Compound & Case & Functional & Remark & Isotropic ²⁷Al hyperfine coupling a [MHz] & Axial ²⁷Al hyperfine coupling b (A∥ = a + 2b) [MHz] \\
\hline
sapphire (Al$_{2}$O$_{3}$) & (Y$_\text{Al}$ + Y$_\text{Al}$) complex, charge +1, spin 1/2, about C1 symmetry, nucleus: Al with 6 O at 1.82 to 2.01 Å, 2.01 Å from the atom with the most spin & PBEsol on HSE06 geometries & the isotropic part lacks core polarization & -8.24 & 1.44 \\